Computed values

Compound, Symmetry, Case, measured, Functional, Result
Cd2 Cl5 Fe1 O1, "P2/m, monoclinic", -, -, r2SCAN+U, theoretical density 3.19 g/cc; decomposition energy ΔE_d (compound minus competing phases) 77 meV/atom
Sc-Hf-Ir compound ScHfIr8, "P4/m, tetragonal", -, -, r2SCAN meta-GGA, theoretical density 19.30 g/cc; decomposition energy ΔE_d (compound minus competing phases) 138 meV/atom; cohesive energy 7.23 eV atom⁻¹; D(E_F) 0.54 per eV per atom
CoWN2 (cobalt tungsten nitride), "P63mc, hexagonal", NSP calculation, -, r2SCAN meta-GGA, theoretical density 11.43 g/cc; cohesive energy 5.59 eV atom⁻¹; D(E_F) 1.07 per eV per atom
LaY2Ir7B2 (lanthanum yttrium iridium boride), "R-3m, rhombohedral", -, -, r2SCAN meta-GGA, theoretical density 14.57 g/cc; cohesive energy 6.96 eV atom⁻¹; D(E_F) 0.751 per eV per atom
Na2CaSe2, P-3m1, -, -, r2SCAN+rVV10, theoretical density 3.21 g/cc; decomposition energy ΔE_d (compound minus competing phases) 48 meV/atom; cohesive energy 3.61 eV atom⁻¹
RbNbWO6 (rubidium niobium tungsten oxide), "P3, trigonal", -, -, r2SCAN meta-GGA, theoretical density 5.05 g/cc; cohesive energy 6.14 eV atom⁻¹
Mn-Au compound MnAu, "P4/mmm, tetragonal", -, -, r2SCAN meta-GGA, theoretical density 12.72 g/cc; decomposition energy ΔE_d (compound minus competing phases) -12 meV/atom; cohesive energy 3.67 eV atom⁻¹; D(E_F) 0.34 per eV per atom
CsFeF3 (cesium iron fluoride), "Cmmm, orthorhombic", -, -, r2SCAN+U, theoretical density 5.24 g/cc; decomposition energy ΔE_d (compound minus competing phases) 20 meV/atom
B2 C2 Ca1, "I4/mcm, tetragonal", -, -, r2SCAN meta-GGA, theoretical density 2.70 g/cc; decomposition energy ΔE_d (compound minus competing phases) -71 meV/atom; cohesive energy 6.37 eV atom⁻¹
KHSO4, P41, -, KHSO4 (Pbca): density 2.31 g/cm³ (298 K), r2SCAN meta-GGA, theoretical density 2.08 g/cc; decomposition energy ΔE_d (compound minus competing phases) 19 meV/atom; cohesive energy 4.15 eV atom⁻¹
Hf-Fe compound HfFe, "Pm-3m, cubic", -, -, r2SCAN meta-GGA, theoretical density 12.66 g/cc; decomposition energy ΔE_d (compound minus competing phases) 61 meV/atom; cohesive energy 5.64 eV atom⁻¹; D(E_F) 0.34 per eV per atom
montroydite (HgO), Pnma, -, "density 11.23 g/cm³ (montroydite, specific gravity), cohesive energy 401.32 kJ/mol (enthalpy of atomisation at 298.15 K)", r2SCAN+rVV10, theoretical density 10.74 g/cc; decomposition energy ΔE_d (compound minus competing phases) 68 meV/atom; cohesive energy 2.18 eV atom⁻¹
Ba2 N1 O3 Re1, "Immm, orthorhombic", -, -, r2SCAN meta-GGA, theoretical density 8.13 g/cc; cohesive energy 5.65 eV atom⁻¹
W-Rh-Sn compound W6RhSn, "Pm-3, cubic", -, -, GGA-PBE, theoretical density 16.85 g/cc; cohesive energy 7.21 eV atom⁻¹; D(E_F) 0.47 per eV per atom
CoPt2S4 (cobalt platinum sulfide), "Fd-3m, cubic", -, -, r2SCAN meta-GGA, theoretical density 8.08 g/cc; decomposition energy ΔE_d (compound minus competing phases) 117 meV/atom; cohesive energy 4.39 eV atom⁻¹; D(E_F) 0.24 per eV per atom
TlAlS2 (thallium aluminum sulfide), "I4/mcm, tetragonal", -, -, r2SCAN+rVV10, theoretical density 5.28 g/cc; decomposition energy ΔE_d (compound minus competing phases) 30 meV/atom; cohesive energy 4.08 eV atom⁻¹
CaMnI4 (calcium manganese iodide), "C2/m, monoclinic", -, -, r2SCAN+rVV10, theoretical density 4.52 g/cc; decomposition energy ΔE_d (compound minus competing phases) 18 meV/atom; cohesive energy 3.23 eV atom⁻¹
As3 Rb1 Si3, "Cmc21, orthorhombic", NSP calculation, -, r2SCAN meta-GGA, theoretical density 3.46 g/cc; cohesive energy 3.65 eV atom⁻¹
RaOs2O6 (radium osmium oxide), "R3, rhombohedral", -, -, r2SCAN meta-GGA, theoretical density 8.48 g/cc; decomposition energy ΔE_d (compound minus competing phases) 42 meV/atom; cohesive energy 5.48 eV atom⁻¹
Bi2 O5 Te1, "Cmc21, orthorhombic", -, "Bi2 O5 Te1 (smirnite, Aem2): density 7.78 g/cm³ (specific gravity)", r2SCAN+D3, theoretical density 8.16 g/cc; decomposition energy ΔE_d (compound minus competing phases) 45 meV/atom
P4S10, R-3, -, "P4S10 (P-1): density 2.09 g/cm³ (290 K, triclinic)", r2SCAN+D4, theoretical density 1.97 g/cc; decomposition energy ΔE_d (compound minus competing phases) 7 meV/atom
TlBiTe2, R-3m, -, "density 8.06 g/cm³ (rhombohedral, experimental density)", r2SCAN meta-GGA, theoretical density 7.78 g/cc; decomposition energy ΔE_d (compound minus competing phases) -40 meV/atom; cohesive energy 2.58 eV atom⁻¹
Ag1 F2 N1 O4 S2, "C2, monoclinic", -, -, r2SCAN meta-GGA, theoretical density 3.27 g/cc; decomposition energy ΔE_d (compound minus competing phases) 128 meV/atom; cohesive energy 3.73 eV atom⁻¹
Y-Sc-Ni compound YScNi4, "F-43m, cubic", -, -, r2SCAN meta-GGA, theoretical density 7.17 g/cc; cohesive energy 4.88 eV atom⁻¹; D(E_F) 0.50 per eV per atom
LuCo4In, F-43m, -, -, r2SCAN meta-GGA, theoretical density 10.13 g/cc; decomposition energy ΔE_d (compound minus competing phases) 39 meV/atom; cohesive energy 4.42 eV atom⁻¹; D(E_F) 1.15 per eV per atom
Tl4PbSe3 (thallium lead selenide), "I4/mcm, tetragonal", -, "Tl4PbSe3 (tetragonal, P4/ncc): density 9.067 g/cm³ (calculated from lattice parameters, X-ray)", GGA-PBE, theoretical density 8.76 g/cc; decomposition energy ΔE_d (compound minus competing phases) 30 meV/atom; cohesive energy 2.75 eV atom⁻¹; D(E_F) 0.006 per eV per atom
Cl2 O8 Sr1, "Fddd, orthorhombic", -, Cl2 O8 Sr1 (phase not stated): density 2.973 g/cm³, r2SCAN+rVV10, theoretical density 3.51 g/cc; decomposition energy ΔE_d (compound minus competing phases) 68 meV/atom; cohesive energy 3.27 eV atom⁻¹
Sr-Rh-Pb compound SrRh3Pb2, "P6mm, hexagonal", -, -, r2SCAN meta-GGA, theoretical density 10.36 g/cc; decomposition energy ΔE_d (compound minus competing phases) 4 meV/atom; cohesive energy 4.28 eV atom⁻¹; D(E_F) 0.47 per eV per atom
C1 Ca1 O6 S1, "C2, monoclinic", -, -, r2SCAN meta-GGA, theoretical density 2.22 g/cc; decomposition energy ΔE_d (compound minus competing phases) 78 meV/atom; cohesive energy 5.27 eV atom⁻¹
LaNb6Se8, R-3, -, -, GGA-PBE, theoretical density 6.66 g/cc; decomposition energy ΔE_d (compound minus competing phases) 110 meV/atom; cohesive energy 5.38 eV atom⁻¹; D(E_F) 0.74 per eV per atom
BaMnIrO6 (barium manganese iridium oxide), "P312, trigonal", -, -, r2SCAN meta-GGA, theoretical density 6.15 g/cc; cohesive energy 5.06 eV atom⁻¹
Mn-Ir-Sn compound Mn5IrSn2, "P4/mmm, tetragonal", -, -, r2SCAN meta-GGA, theoretical density 8.94 g/cc; decomposition energy ΔE_d (compound minus competing phases) 31 meV/atom; cohesive energy 3.90 eV atom⁻¹; D(E_F) 0.34 per eV per atom